Computed values

## Cu2O(100) slab with 5.6 bridge-bonded OH per nm² (native Cu oxide model), HfCl4 adsorbed on a full inhibitor layer of 3-hexyne (bound by hexyne + H* → C6H11*; 2.8 per nm²), 1.43 nm² cell
r2SCAN+rVV10 results
remark: it binds more strongly between the inhibitors
shortest distance from the molecule's Cl to the surface's Cu: 2.60 Å
shortest distance from the molecule's Hf to the surface's O: 2.12 Å
elevation of the precursor's Hf above the highest non-hydrogen atom of the undisturbed layer: -2.0 Å
Bader charge of the adsorbate: -0.10 e